DFT results

When RuNb₂O₆ [P2₁2₁2₁, no. 19] is calculated with r²SCAN, the E_f is -2.42 eV/atom.
When SrFeC [P2₁/c, no. 14] is calculated with r²SCAN, the E_f is 0.10 eV/atom.
We ran r²SCAN on SrMgPF [C2/m] and found that its E_f is -2.25 eV/atom.
We ran HSE on Cu₃VO₆ [P-1, no. 2] and found that its E_f is -1.22 eV/atom.
When Pt₂ZnAl [I4/mmm, no. 139] is calculated with r²SCAN, the E_f is -0.85 eV/atom.
When Pd2HfTaSe6 [C2/m] is calculated with r2SCAN+rVV10, the E_f is -0.88 eV/atom.
We ran r²SCAN on Cu₅ScO₄ [P-3m1, no. 164] and found that its E_f is -1.27 eV/atom.
We ran r²SCAN on GaAlGeO₅ [Pnnm, no. 58] and found that its E_f is -2.29 eV/atom.
When CN2S2Cl2 [P21/m] is calculated with r2SCAN+D4, the E_f is 0.08 eV/atom.
We ran r²SCAN on Al₂WO₅ [P2₁/c, no. 14] and found that its E_f is -2.80 eV/atom.
When orthorhombic CrVO4 [Cmcm] is calculated with r2SCAN+U, the E_f is -2.37 eV/atom.
When GeWO₅ [P4/n, no. 85] is calculated with r2SCAN+rVV10, the E_f is -2.09 eV/atom.
When NiPdSi [P4/nmm, no. 129] is calculated with r²SCAN, the E_f is -0.48 eV/atom.
We ran r²SCAN on LaYMo₂N₆ [Pbca, no. 61] and found that its E_f is -1.14 eV/atom.
When Mg₂Ga₂O₅ [C2/m, no. 12] is calculated with r²SCAN, the E_f is -2.47 eV/atom.
We ran r2SCAN+rVV10 on RhZn₃As₃ [R-3, no. 148] and found that its E_f is -0.02 eV/atom.
When YFeSc₂O₆ [P6₃/mmc, no. 194] is calculated with r2SCAN+U, the E_f is -3.10 eV/atom.
We ran r²SCAN on Sr₂MgIn₂N₄ [Cm, no. 8] and found that its E_f is -0.57 eV/atom.
We ran r²SCAN on VO₂F [P1, no. 1] and found that its E_f is -2.62 eV/atom.
We ran r2SCAN+rVV10 on PdCu₂Sb₂ [P2₁/c, no. 14] and found that its E_f is -0.09 eV/atom.
When Ca3CTe [P-1] is calculated with r²SCAN, the E_f is -0.80 eV/atom.
When LaW2N3 [C2/m] is calculated with r²SCAN, the E_f is -0.84 eV/atom.
We ran r2SCAN+U on Ni₂P₂O₇ [P-31m, no. 162] and found that its E_f is -2.07 eV/atom.
When FeCoAl₃ [P4/mmm, no. 123] is calculated with r²SCAN, the E_f is -0.33 eV/atom.